Computed values

compound  case  functional  remark  soft-mode frequency along a [cm-1]  soft-mode frequency along b [cm-1]  soft-mode frequency along c [cm-1]  soft-mode share of the ionic permittivity along a  soft-mode share of the ionic permittivity along b  soft-mode share of the ionic permittivity along c
perovskite BaTiO₃ supercell of 8 formula units with 1 Ba replaced by La and another 1 by Na  zero-stress geometry with Cm symmetry, lowest-energy atomic arrangement found, axes chosen so that a_pc ≤ b_pc ≤ c_pc  DFT-PBEsol  the same calculation in r2SCAN+rVV10 missed its lab check; the cell is polar, so this may be a frozen ferroelectric's response  75  79  79  0.16  0.16  0.16
perovskite-type BaTiO₃/BaSnO₃ superlattice with (110) interfaces  2 and 2 cation planes in turn, stress-free, space group Pma2, pseudocubic axes a ≤ b  r2SCAN+rVV10  this method missed its lab check; the cell is polar, so this may be a frozen ferroelectric's response  79  79  142  0.16  0.16  0.18
(Sr + Ta)-doped rutile TiO₂ (16-f.u. cell, Ti sites substituted with 1 Sr and 2 Ta)  minimum-energy configuration among those examined, no residual stress, sp. gr. P1, rutile parent-cell axes (a ≤ b)  DFT-PBEsol  the same calculation in r2SCAN+rVV10 missed its lab check; the rutile cell can't hold a distortion that may lower it; the cell is polar, so this may be a frozen ferroelectric's response; undoped rutile TiO2 comes out much too soft  50  50  72  0.16  0.11  0.13